DFT results

r2SCAN+rVV10 with HSE06 band edges run on P6_3/mmc scandium oxysulfide (0001)/R-3m AgScO2(0001) junction finished: valence-band offset (Sc2O2S minus AgScO2) = -1.81 eV, conduction-band offset (Sc2O2S minus AgScO2) = -2.09 eV
r2SCAN+rVV10 with HSE06 band edges run on P-3m1 Ce2N2Se(01-11)/R-3m KDyS2(10-11) junction (remark: 4f levels left out) finished: valence-band offset (Ce2N2Se minus KDyS2) = 0.21 eV, conduction-band offset (Ce2N2Se minus KDyS2) = -1.08 eV
r2SCAN+rVV10 with HSE06 band edges run on Pnma Ca3SiO(100)/P2_13 ruthenium monosilicide (110) junction finished: valence-band offset (Ca3SiO minus RuSi) = 0.51 eV, conduction-band offset (Ca3SiO minus RuSi) = 0.37 eV
r2SCAN+rVV10 with HSE06 band edges run on I-42d copper gallium telluride (110)/I-42d copper indium diselenide (110) junction finished: valence-band offset (CuGaTe2 minus CuInSe2) = 0.50 eV
r2SCAN+rVV10 with HSE06 band edges run on F-43m beryllium telluride (100)/I-42d magnesium germanium phosphide (001) junction, coincidence cell 2 (remark: not checked against measurements) finished: valence-band offset (BeTe minus MgGeP2) = 0.70 eV, conduction-band offset (BeTe minus MgGeP2) = 1.00 eV
r2SCAN+rVV10 with HSE06 band edges run on P6/mmm lithium nitride (10-10)/F-43m TiPtGe(100) junction finished: valence-band offset (Li3N minus TiPtGe) = -1.29 eV, conduction-band offset (Li3N minus TiPtGe) = -0.78 eV
r2SCAN+rVV10 with HSE06 band edges run on P-4m2 AlInAs2(112) [zincblende (110)]/Fd-3m zinc gallate (110) junction finished: valence-band offset (AlInAs2 minus ZnGa2O4) = 3.05 eV, conduction-band offset (AlInAs2 minus ZnGa2O4) = 0.03 eV
r2SCAN+rVV10 with HSE06 band edges run on P-3m1 SrMg2As2(0001)/Fm-3m barium oxide (100) junction finished: valence-band offset (SrMg2As2 minus BaO) = 2.07 eV, conduction-band offset (SrMg2As2 minus BaO) = 0.70 eV
r2SCAN+rVV10 with HSE06 band edges run on Pca2_1 hafnium oxide (110)/Pna2_1 lithium triborate (100) junction finished: valence-band offset (HfO2 minus LiB3O5) = 0.45 eV, conduction-band offset (HfO2 minus LiB3O5) = -1.92 eV
r2SCAN+rVV10 with HSE06 band edges run on Pnma lanthanum lutetium oxide (100)/Pnma antimony selenide (100) junction finished: valence-band offset (LaLuO3 minus Sb2Se3) = -1.52 eV, conduction-band offset (LaLuO3 minus Sb2Se3) = 3.69 eV
HSE06 run on F-43m zinc selenide (100)/F-43m gallium phosphide (100) junction, coincidence cell 2 finished: valence-band offset (ZnSe minus GaP) = -0.11 eV
r2SCAN+rVV10 with HSE06 band edges run on Pna21 LiB3O5(100) on Fd-3m La2Hf2O7(110) finished: valence-band offset (LiB3O5 minus La2Hf2O7) = -1.43 eV, conduction-band offset (LiB3O5 minus La2Hf2O7) = 1.09 eV